First-principles data

F- and NH-containing amorphous Si3N4 after atomic rearrangement, one impact of a neutral 35 eV Ar atom, normal incidence, aimed at a point 0.1 Å from the middle of the widest gap between the top atoms, trajectory passing 0.24 Å from H 1.7 Å below the top and 0.37 Å from N 2.5 Å below the top, slab at 0 K, depth measured down from the host's highest atom, negative above it
functional: r2SCAN molecular dynamics
remark: one trajectory, not a mean; a learned potential made the glass
kinetic energy of the slab (at 32.4 fs): 13.92 eV
kinetic energy of the slab (at 44.7 fs): 10.37 eV
kinetic energy of the slab (at 80.7 fs): 9.64 eV
kinetic energy of the slab (at 142.8 fs): 6.81 eV
kinetic energy of the slab (at 193.9 fs): 6.23 eV
kinetic energy of the slab (at 227.1 fs): 5.54 eV

fluorinated monoclinic HfO2(-111), with 18.3 F per nm², after adding 6.1 HF per nm², one impact of a neutral 50 eV Ar atom, along the normal, aimed 0.1 Å from the highest Hf atom, closest distance of the line 1.11 Å to F 1.6 Å above the top and 1.72 Å to F 1.2 Å above the top, with the slab at 0 K, depths taken from the host's highest atom, positive beneath, negative above
functional: r2SCAN molecular dynamics
remark: the total energy wasn't well conserved; one trajectory, not a mean
kinetic energy of the slab (at 27.4 fs): 23.58 eV
kinetic energy of the slab (at 37.3 fs): 27.94 eV
kinetic energy of the slab (at 46 fs): 27.30 eV
kinetic energy of the slab (at 54.6 fs): 28.22 eV
kinetic energy of the slab (at 62.9 fs): 27.04 eV
kinetic energy of the slab (at 103.2 fs): 18.69 eV

reconstructed a-Al2O3 surface with F, one impact of a neutral 15 eV Ar atom, incidence: normal, impact parameters: 1.32 Å (F, 0.7 Å above origin) and 1.45 Å (Al, 0.5 Å below origin), slab temperature: 0 K, depth origin: topmost host atom, positive downward
functional: r2SCAN molecular dynamics
remark: one trajectory, not a mean; a learned potential made the glass
kinetic energy of the slab (at 232.2 fs): 4.48 eV

bare (111) face of Cu, one impact of a neutral 25 eV Xe atom, launched straight down at a 0 K slab, toward a spot 0.1 Å from the highest Cu atom, on a line 0.10 Å from a top Cu and 1.36 Å from another Cu 2.1 Å below the top, depths counted down from the highest host atom, negative values lying above it
functional: r2SCAN molecular dynamics
remark: one trajectory, not a mean
kinetic energy of the slab (at 1.3 fs): 0.00 eV
kinetic energy of the slab (at 11.6 fs): 0.00 eV
kinetic energy of the slab (at 22.3 fs): 0.00 eV
kinetic energy of the slab (at 33 fs): 0.00 eV
kinetic energy of the slab (at 44.2 fs): 0.56 eV
kinetic energy of the slab (at 49.4 fs): 3.72 eV

GaN(0001) with three Cl for every four top Ga atoms, one impact of a neutral 15 eV Ar atom, normal incidence, aimed at a point 0.1 Å from the middle of the widest gap between the top atoms, trajectory passing 0.89 Å from Ga 0.1 Å below the top and 0.96 Å from N 0.7 Å below the top, slab at 0 K, depth measured down from the host's highest atom, negative above it
functional: r2SCAN molecular dynamics
remark: one trajectory, not a mean
kinetic energy of the slab (at 244.3 fs): 5.16 eV

α-cristobalite SiO2(101) with 2.4 OSiMe3 and 2.4 OH per nm², one impact of a neutral 25 eV Ar atom, incident along the normal, aimed at a point 0.1 Å from the highest Si atom, on a line that passes 0.87 Å from H 2.2 Å above the top and 1.28 Å from C 1.2 Å above the top, slab at 0 K, depths below the host's highest atom, negative above it
functional: r2SCAN molecular dynamics
remark: the total energy wasn't well conserved; one trajectory, not a mean
kinetic energy of the slab (at 251.2 fs): 6.63 eV
kinetic energy of the slab (at 373.1 fs): 5.19 eV

bare silicon (100) with p(2×2) dimer buckling, one impact of a neutral 75 eV Ar atom, normal incidence, aimed at a point 0.1 Å from the middle of the widest gap between the top atoms, trajectory passing 2.00 Å from a Si atom 1.4 Å below the top and 0.10 Å from a Si atom 2.7 Å below the top, slab at 0 K, depth measured down from the host's highest atom, negative above it
functional: r2SCAN molecular dynamics
remark: one trajectory, not a mean
kinetic energy of the slab (at 665.4 fs): 2.78 eV

free-standing SLG, one impact of a neutral 25 eV Ar atom, normal incidence, aimed 0.1 Å from the center of the widest gap in the top layer, impact parameters 1.32 and 1.36 Å to two top-layer C atoms, slab temperature 0 K, depth measured from the topmost host atom (negative above it)
functional: r2SCAN molecular dynamics
remark: one trajectory, not a mean
kinetic energy of the slab (at 1.2 fs): 0.00 eV
kinetic energy of the slab (at 7.1 fs): 0.00 eV
kinetic energy of the slab (at 13.2 fs): 0.11 eV
kinetic energy of the slab (at 20.4 fs): 2.39 eV
kinetic energy of the slab (at 22.3 fs): 3.81 eV
kinetic energy of the slab (at 48 fs): 11.33 eV